First-principles data

crystal, space group, theory, ratio of shear modulus times atomic spacing to surface energy by the RPA
B2 OsSi, -, "derived from our DFT code (r2SCAN), and from the RPA on the lowest face (on RPBE's orbitals, with r2SCAN's relaxation)", 14.6
BaNi2Zn, Pmma, "derived from our DFT code (r2SCAN), and from the RPA on the lowest face (on RPBE's orbitals, with r2SCAN's relaxation)", 18.5
Ru3Si, P4/mmm, "derived from our DFT code (r2SCAN), and from the RPA on the lowest face (on RPBE's orbitals, with r2SCAN's relaxation)", 17.2
CsCl-type LiAg, -, "derived from VASP (r2SCAN), and from the RPA on the lowest face (on RPBE's orbitals, with r2SCAN's relaxation)", 4.3
NiB, Cmcm, "derived from our DFT code (r2SCAN), and from the RPA on the lowest face (on RPBE's orbitals, with r2SCAN's relaxation)", 13.3
SrNi2Zn, Pmma, "derived from our DFT code (r2SCAN), and from the RPA on the lowest face (on RPBE's orbitals, with r2SCAN's relaxation)", 16.0
TiCuAl2, P4/mmm, "derived from our DFT code (r2SCAN), and from the RPA on the lowest face (on RPBE's orbitals, with r2SCAN's relaxation)", 10.3
B2 ScAg, Pm-3m, "derived from VASP (r2SCAN), and from the RPA on the lowest face (on RPBE's orbitals, with r2SCAN's relaxation)", 6.47
MgB, Cmcm, "derived from our DFT code (r2SCAN), and from the RPA on the lowest face (on RPBE's orbitals, with r2SCAN's relaxation)", 18.5
YCu4Al, Cmmm, "derived from our DFT code (r2SCAN), and from the RPA on the lowest face (on RPBE's orbitals, with r2SCAN's relaxation)", 8.3
NiIrSi, F-43m, "derived from our DFT code (r2SCAN), and from the RPA on the lowest face (on RPBE's orbitals, with r2SCAN's relaxation)", 9.13
LiYB, Cmcm, "derived from our DFT code (r2SCAN), and from the RPA on the lowest face (on RPBE's orbitals, with r2SCAN's relaxation)", 10.8
ScZr2Sb, Cmcm, "derived from our DFT code (r2SCAN+rVV10), and from the RPA on the lowest face (on RPBE's orbitals, with r2SCAN+rVV10's relaxation)", 11.8
Pt2Si, I4/mmm, "derived from our DFT code (r2SCAN), and from the RPA on the lowest face (on RPBE's orbitals, with r2SCAN's relaxation)", 11.3
ScMgNi, Cmcm, "derived from our DFT code (r2SCAN), and from the RPA on the lowest face (on RPBE's orbitals, with r2SCAN's relaxation)", 8.95
DyTl, Pm-3m, "derived from VASP (r2SCAN), and from the RPA on the lowest face (on RPBE's orbitals, with r2SCAN's relaxation)", 5.69